Within harmonic transition-state theory on rev-vdW-DF2, the reaction Ni(EtCp)2* → Ni(EtCp)* + (EtCp)* on Al/Ni-terminated NiAl(110) precovered with 12.2 Al per nm² (A = 1.64 nm²) (remark: this method missed its lab check on clean surfaces' barriers; DFT didn't follow the whole path; may be too fast, as any rise to the separated fragments isn't counted) is found to have a 200 °C forward rate constant, log10(k/s⁻¹) of 4.5, a 300 °C forward rate constant, log10(k/s⁻¹) of 6.0, a 400 °C forward rate constant, log10(k/s⁻¹) of 7.1 and a base-10 logarithm of the reactive sticking coefficient at 300 °C of -0.4.
Within rev-vdW-DF2, the band of the antisymmetric C-H stretch of CH3 bonded to Mo and Si (2 modes per cell) at the reacting site before the step Cl* + SiMe3* → SiMe3Cl (earlier: SiMe3Cl dissociates at its bond to Cl) on clean (110) surface of molybdenum (simulation cell of 1.1 nm²) (remark: such values missed their lab check in r2SCAN+rVV10) is found to have an intensity-weighted band centre (harmonic) of 3014 cm-1.
Within r2SCAN on HSE06 geometries, F on O's site next to In on Hf's site in monoclinic HfO2 (space group P21/c) (charge +1, spin 1/2, on the O site with 3 Hf at a mean 2.08 Å, about C1 symmetry, nucleus: O with 3 Hf at 2.04 to 2.19 Å, 2.77 Å from the atom with the most spin) is found to have a ∫(ρ↑ − ρ↓) dV over the atom's Voronoi cell of 0.065 electrons.
thermally activated (plasma-free) ALD of MoSi2 on tetragonal MoSi2(112) with Si termination, half-cycles in the order MoO2Br2, SiH2I2 (doses: 10 Pa for 2 s then 100 Pa for 10 s, with 5 s purges) was studied in a mean-field microkinetic model on rev-vdW-DF2 (worse than guessing on published processes) (remark: this model missed its lab check; some by-products' volatility is assumed; saturation is unsure, as dense layers rebuild the surface; no growth of MoSi2, with solid SiO2 favoured; that may be false, as this functional puts deposition too far uphill), where its net GPC (Mo, 300 °C) equals 0.00 atoms/nm² and its net GPC (Si, 300 °C) equals 0.025 atoms/nm².